{"compound": "TaBr5* → TaBr4* + Br* on H-precovered, Si-terminated TaSi2(10-12) (13.8 H/nm²)", "system": "lateral cell area: 1.53 nm²", "method": "harmonic transition-state theory on RPBE//rev-vdW-DF2", "remark": "it may split as it lands; may be too fast, as any rise to the separated fragments isn't counted; the reactant is unbound in this method, so this means little", "decadic logarithm of the forward rate coefficient in s⁻¹ at 200 °C": 5.4, "decadic logarithm of the forward rate coefficient in s⁻¹ at 300 °C": 6.6, "decadic logarithm of the forward rate coefficient in s⁻¹ at 400 °C": 7.5}
{"compound": "a-InGaZnO4", "system": "In atom (bonded to 5 O; to 6 O without the defect; 3.79 Å from the defect) at an O vacancy with one H 2.3 Å away (charge -1; as H on metal; the missing O was bonded to 3 In and 1 Ga; the metals nearest to the vacant site are In at 1.9 Å, In at 1.9 Å, Ga at 2.1 Å, In at 2.6 Å and Ga at 3.6 Å)", "method": "LAK on r2SCAN geometries", "remark": "such values missed their lab check, which had only other elements; a learned potential made the glass; it may ionize in a larger cell; metals trap two of the electrons, and in HSE06 such forms are almost never as stable as charge +1", "indium-115 quadrupolar coupling C_Q [MHz]": 134}
{"compound": "H_i in a-In-Si-Zn-O (In:Si:Zn = 3:1:2)", "system": "S6 (145-atom structural model)", "method": "r2SCAN + transition-state theory", "remark": "a learned potential made the glass; the activation energy is too high, to judge by measurements on In-Ga-Zn oxides", "log10 of the defect diffusion coefficient in cm²/s at 100 °C, with the Fermi level at the CBM and trapping at charge -1": -15.3, "log10 of the defect diffusion coefficient in cm²/s at 200 °C, with the Fermi level at the CBM and trapping at charge -1": -12.5, "log10 of the defect diffusion coefficient in cm²/s at 300 °C, with the Fermi level at the CBM and trapping at charge -1": -10.7, "log10 of the defect diffusion coefficient in cm²/s at 400 °C, with the Fermi level at the CBM and trapping at charge -1": -9.5}
{"compound": "amorphous Ga-Zn-O with Ga:Zn = 1:1", "system": "Ga atom (bonded to 4 O at 1.83 to 1.89 Å) (the 2nd highest in coupling of 3 such), sample 7, generated by quenching, no defect introduced", "method": "HSE06 on r2SCAN geometries", "remark": "such values missed their lab check; a learned potential made the glass", "⁷¹Ga quadrupolar coupling constant C_Q [MHz]": 15.5}
{"compound": "amorphous Ga-Zn oxide (Ga:Zn = 1:2)", "system": "Zn atom (bonded to 4 O; 3.21 Å from the defect) at an O vacancy holding one H (charge -1; as H on metal; the missing O was bonded to 4 Zn; nearest metals Zn at 1.8 Å, Zn at 1.8 Å, Zn at 2.0 Å, Zn at 2.2 Å and Ga at 3.1 Å)", "method": "LAK on r2SCAN geometries", "remark": "such values missed their lab check; a learned potential made the glass; it may ionize in a larger cell; metals trap two of the electrons, and in HSE06 such forms are almost never as stable as charge +1", "zinc-67 quadrupolar coupling C_Q [MHz]": 30.7}
{"compound": "the reaction Ru(MeCp)2* → Ru(cyclo[C(CH2)CHCHCHCH])(MeCp)* + H* on Ru(0001) precovered with 1.3 (MeCp) per nm²", "system": "1.59 nm² cell", "method": "harmonic transition-state theory on RPBE//rev-vdW-DF2", "remark": "any barrier to entering the layer is left out; may be too fast, as any rise to the separated fragments isn't counted", "base-10 logarithm of the reaction probability per incident gas molecule at 300 °C, if not blocked by the layer": -18.2}
{"compound": "AuAl2", "space_group": "Fm-3m", "system": "Nb on the Al site (Nb_Al)", "method": "r2SCAN meta-GGA", "net Bader charge of niobium [e]": 1.29, "magnetic moment on the Nb atom [μB]": 0, "relaxation volume ΔV_rel [Å3]": 5.3, "shortest niobium-gold distance [Å]": 2.64, "shortest niobium-aluminum distance [Å]": 3.02}
{"compound": "clean (0001) face of Al2O3 in the alpha phase", "system": "surface Al atom (bonded to 3 O, and to N of the adsorbate; 0.5 Å above the adsorbate-free surface's top heavy atom) beside the adsorbed product of the step SiH3* → SiH2* + H* (earlier: SiH3(NiPr2) dissociates at its bond to NiPr2), adsorbed at an areal density of 0.73/nm²", "method": "r2SCAN+rVV10", "remark": "the product may have lower forms", "min. Al-O bond distance [Å]": 1.72, "length of the longest aluminum–oxygen bond [Å]": 1.84, "distance from surface Al to the bonded N atom of the adsorbate [Å]": 1.91}